{"formula": "Mo", "sg": "Im-3m", "case": "randomly placed Ag atoms on Mo sites, 6.0 per 100 lattice sites", "xc": "DFT-PBEsol", "calculated density [g/cm^3]": 10.5, "volume change relative to the perfect crystal with the same number of lattice sites (uncertainty at least 0.5 percentage points) [%]": 0.4}
{"formula": "SiH(CH3)3 adsorbed on the bare (111) surface of Ni", "case": "coverage 1.20 per nm², reacted: split into SiC3H9 (on Ni) and H (on Ni), 1 Si-H bond opened", "xc": "rev-vdW-DF2", "remark": "the same calculation in r2SCAN+rVV10 missed its lab check; other products may be lower", "reaction energy for chemisorption from the gas, with reaction at the surface (negative = exothermic) [eV]": -1.49}